Computed values

crystal, symmetry, case, theory, remark, result
AlScCO, "P63mc, #186", electron transport, HSE06+SOC, -, maximum power factor divided by relaxation time at 300 K with a Seebeck coefficient magnitude of at least 100 μV/K 20 ×10¹⁰ W/(m K² s)
La2BiInO7, Imma, holes, r2SCAN+SOC, -, maximum PF/τ at 300 K 6.0 ×10¹⁰ W/(m K² s); maximum PF/τ at 600 K 13 ×10¹⁰ W/(m K² s); maximum PF/τ at 900 K 16 ×10¹⁰ W/(m K² s)
ilmenite-type TlSbO3, -, p-type transport, HSE06+SOC, -, maximum power factor divided by relaxation time at 300 K with a Seebeck coefficient magnitude of at least 100 μV/K 3.5 ×10¹⁰ W/(m K² s); maximum power factor divided by relaxation time at 600 K with a Seebeck coefficient magnitude of at least 100 μV/K 11 ×10¹⁰ W/(m K² s)
SbN2F5, Immm, electrons, r2SCAN+SOC, -, maximum PF/τ at 300 K 5.4 ×10¹⁰ W/(m K² s); maximum PF/τ at 600 K 15 ×10¹⁰ W/(m K² s); maximum PF/τ at 900 K 25 ×10¹⁰ W/(m K² s)
Sr3BaSi2, "Pmc21, #26", electron transport, r2SCAN+SOC, "The undoped crystal's own electrons and holes change the coefficient by 10 μV/K or more up to 10¹⁸ per cm³ at 600 K and up to 10¹⁹ at 900 K, and the second set's often at heavier doping and lower temperature too. Those values hang on the gap, and on giving electrons and holes the same relaxation time. r2SCAN usually makes a gap too narrow. HSE06 gives these bands a gap of 0.56 eV", maximum power factor divided by relaxation time at 300 K with a Seebeck coefficient magnitude of at least 100 μV/K 2.5 ×10¹⁰ W/(m K² s); maximum power factor divided by relaxation time at 600 K with a Seebeck coefficient magnitude of at least 100 μV/K 6.6 ×10¹⁰ W/(m K² s); maximum power factor divided by relaxation time at 900 K with a Seebeck coefficient magnitude of at least 100 μV/K 16 ×10¹⁰ W/(m K² s)
ScSbSe3, "P21/m, #11", p-type transport, HSE06+SOC, -, maximum PF/τ at 300 K 3.5 ×10¹⁰ W/(m K² s); maximum PF/τ at 600 K 8.6 ×10¹⁰ W/(m K² s); maximum PF/τ at 900 K 14 ×10¹⁰ W/(m K² s)
cristobalite-type phosphorus oxynitride, "I212121, #24", p-type transport, HSE06+SOC, -, maximum PF/τ at 300 K 5.8 ×10¹⁰ W/(m K² s); maximum PF/τ at 600 K 15 ×10¹⁰ W/(m K² s); maximum PF/τ at 900 K 26 ×10¹⁰ W/(m K² s)
WSc2O6, "P42/mnm, #136", p-type transport, r2SCAN+SOC, -, maximum PF/τ at 300 K 6.1 ×10¹⁰ W/(m K² s); maximum PF/τ at 600 K 16 ×10¹⁰ W/(m K² s); maximum PF/τ at 900 K 25 ×10¹⁰ W/(m K² s)